Calculated properties

Calculations on Fe4IrCoGe2 (space group P-4m2) with HISS yield a density of states within about 0.2 eV of the Fermi level of 0.325 states/eV per atom, a spin polarisation near the Fermi level of -17.85 % and a largest spin moment on one atom of 3.221 μB.